Computed values

amorphous TiO2, reaction Ti-O + H2O → Ti-OH + H-O of one molecule with one Ti-O bond, at one 1.92 Å bond picked as typical, with the attacked Ti bonded to 6 O, and the leaving O to 3 Ti at angles of 97° and 155° to the bond, with the molecule beside it, before it reacts / r²SCAN+rVV10 (remark: a learned potential made the glass; other bonds change too) / d(Ti–O) between the attacked and leaving atoms 2.03 Å / d(Ti–O) between the attacked atom and the O from the molecule 2.05 Å / distance between the attacking molecule's oxygen and the transferring hydrogen 1.03 Å / distance between the leaving O and the transferred H 2.38 Å